- Sr2NiRhSn4 in Amm2: DFT (r2SCAN) average volume per atom 24.2 Å^3/atom
- Cs2TaI5Cl in I4mm: r²SCAN+rVV10 energy above the convex hull 2 meV atom⁻¹, atomisation energy per atom 3.33 eV/atom, D_calc 5.05 g/cm^3, formation enthalpy with spin-orbit coupling -1.270 eV/atom
- C28H32N6 in P-1: r²SCAN+rVV10 shifted to the HSE06 gap n(589 nm) at 3° from c 1.66, refractive index at 589 nm nearly normal to the ac plane 1.76, refractive index at 589 nm in a direction 7° from the a axis 1.81
- CuGaAl4Se8 in P-42m: DFT (r2SCAN) hole effective mass in the ab plane 0.98 m_e